First-principles data

According to transition-state theory with Eckart tunneling on ωB97M-V//ωB97X-D3(BJ), the gas-phase reaction MoF6 + cyclo[NHSiH2NHSiH2] → Mo(NHSiH2NHSiH2F)F5 (second reactant: a molecular model of a silazane ring of two Si; surface modeled: silicon nitride) (remark: not checked against measurements; a structure keeps a stray imaginary mode; overstated, as the saddle lies below the reactants) has a log10 of the rate constant in cm³ molecule⁻¹ s⁻¹ (100 °C, high-pressure limit) of -13.1, a log10 of the rate constant in cm³ molecule⁻¹ s⁻¹ (200 °C, high-pressure limit) of -13.6, a log10 of the rate constant in cm³ molecule⁻¹ s⁻¹ (300 °C, high-pressure limit) of -13.9 and a log10 of the rate constant in cm³ molecule⁻¹ s⁻¹ (400 °C, high-pressure limit) of -14.0.
According to r²SCAN+rVV10, a surface Mo atom (bonded to 10 Mo, and to Cl of the adsorbate; level with the adsorbate-free surface's top heavy atom; one of 4 alike) beside reacted TiCl4 (split into Cl2Ti (on Mo) and 2 × Cl (on Mo)) on pristine molybdenum (110) substrate (coverage 0.89 × 10¹⁴ cm⁻²) (remark: other products may be lower) has a shortest bond length Mo-Mo of 2.66 Å, a longest bond length Mo-Mo of 3.16 Å and a bond length Mo-Cl (to the adsorbate) of 2.51 Å.
At the r²SCAN+rVV10 on rev-vdW-DF2 geometries level, an ordered monolayer of the phosphonic acid C2H7O3P (R-PO(OH)2 → RPO3H* + ½ H2, R = ethyl) on pristine (110) facet of W (1-molecule cell, 3.54 molecules/nm²) (remark: this kind of calculation missed its lab check; such changes were mostly too negative) shows a change in work function on coating of -2.23 eV.
According to r2SCAN, the point defect Ag_{Hf} in monoclinic hafnium dioxide in P2_1/c (total magnetic moment 1 μB for q = -2 and 0 μB for q = -3) (remark: such values missed their lab check) has an emission width at 0 K (electron capture at charge -2) of 0.46 eV.
At the scalar-relativistic ωB97M-V level, an isolated pair of neutral Sn and Re atoms (lowest electronic state found, head-on collision, by centre-of-mass energy) (remark: not checked against measurements; lacks spin-orbit coupling, which matters here) shows a distance of closest approach (at 1 eV) of 2.061 Å, a distance of closest approach (at 3 eV) of 1.960 Å, a distance of closest approach (at 10 eV) of 1.773 Å, a distance of closest approach (at 30 eV) of 1.541 Å and a distance of closest approach (at 100 eV) of 1.248 Å.
According to PBEsol (partly with r²SCAN force constants) + T-matrix and Boltzmann transport, the point defect Hf_{Si} in elemental silicon (neutral, Hf relaxed off-center, defect concentration 1 × 10²⁰ cm⁻³, 300 K, RTA) (remark: the same calculation in r2SCAN missed its lab check; from a small supercell, whose images affect the defect strongly) has a phonon frequency (below which 50% of the heat is carried) of 1.0 THz and a phonon mean free path (below which 50% of the heat is carried) of 980 nm.
At the r2SCAN level, a Ga atom (neighbours O at 1.90, 1.92, 1.96 and 1.99 Å; H at 1.74 Å; nearest metal In at 3.07 Å; 1.74 Å from the defect) at an O vacancy holding one H (charge +1; as H on metal; the missing O was bonded to 3 In and 1 Ga; nearest metals Ga at 1.8 Å, In at 2.2 Å, In at 2.3 Å, In at 2.3 Å and In at 3.4 Å) in amorphous In-Ga-Zn oxide (In:Ga:Zn = 5:1:3) (remark: such values missed their lab check; a learned potential made the glass; the sign means little, as η is near 1) shows a quadrupole coupling C_Q of ⁷¹Ga of -21.9 MHz and a field-gradient asymmetry η of 0.92.
According to scalar-relativistic Hartree-Fock, the isolated neutral Zr–Tl diatomic system (lowest electronic state obtained, classical binary collision, repulsive part of the potential only, energy in the centre-of-mass frame) (remark: not checked against measurements) has a momentum-transfer cross section (at 100 eV) of 5.71 Å², a momentum-transfer cross section (at 300 eV) of 3.59 Å², a momentum-transfer cross section (at 1000 eV) of 2.06 Å² and a momentum-transfer cross section (at 3000 eV) of 1.14 Å².
At the LAK on r²SCAN geometries level, an O atom (bonded to 2 In and 1 Zn at 1.96 to 2.08 Å) in amorphous indium gallium zinc oxide with an atomic ratio of In:Ga:Zn = 2:1:2 (melt-quench model no. 4, without defects) (remark: such values missed their lab check; a learned potential made the glass) shows a quadrupole coupling C_Q of ¹⁷O of 5.47 MHz.
According to r2SCAN, an In atom (bonded to 6 O; 3.63 Å from the defect) at interstitial H (charge -1; as H on metal; nearest metals Ga at 1.7 Å, In at 1.9 Å, Zn at 2.2 Å, Ga at 3.0 Å and In at 3.4 Å) in amorphous indium gallium zinc oxide with an atomic ratio of In:Ga:Zn = 3:1:2 (remark: such values missed their lab check, which had only other elements; a learned potential made the glass; the structure isn't a minimum in HSE06; usually not the lowest form at this charge) has a quadrupole coupling C_Q of ¹¹⁵In of 163 MHz and a field-gradient asymmetry η of 0.56.
According to r²SCAN+rVV10, the ligand transfer F* + Hhfac → hfac* + HF, which hands hfac to a top Hf atom (originally bonded to 6 F) on HfF4(100) slab (in-plane supercell area: 1.52 nm2) (remark: this method missed its lab check on barriers) has an activation barrier (from the adsorbed state) of 0.60 eV, a transition-state energy (relative to the separated reactants) of -0.98 eV, a reverse barrier (from the adsorbed products) of 0.37 eV and an overall barrier (largest rise from any state to a later one, desorption included) of 0.83 eV.
At the rev-vdW-DF2 level, the C6H6(ads) layer on TiSi(210) (Si-term., b < c < a) (periodic surface cell of 1.95 square nanometres) (remark: not checked against measurements) shows a mean adsorption energy per adsorbate (negative if bound) (0.5 per nm²) of -0.66 eV, a mean adsorption energy per adsorbate (negative if bound) (1.0 per nm²) of -0.65 eV, a mean adsorption energy per adsorbate (negative if bound) (1.5 per nm²) of -0.65 eV, a mean adsorption energy per adsorbate (negative if bound) (2.1 per nm²) of -0.65 eV, a mean adsorption energy per adsorbate (negative if bound) (2.6 per nm²) of -0.62 eV and a mean adsorption energy per adsorbate (negative if bound) (3.1 per nm²) of -0.61 eV.